Calculated properties

- thermal Ru(dmpd)2/O2/CH3OH ALD process for Ru on Ru(0001), doses: 10 Pa for 2 s then 100 Pa for 10 s then 100 Pa for 10 s, with 5 s purges, dmpd: 2,4-dimethylpentadienyl: a mean-field microkinetic model on r²SCAN+rVV10//rev-vdW-DF2 (worse than guessing on published processes) (remark: this model missed its lab check; the model has no sink for the precursor's carbon, so any that stays limits growth; self-limited growth) net growth per cycle (GPC) of Ru at 400 °C 0.81 atoms/nm²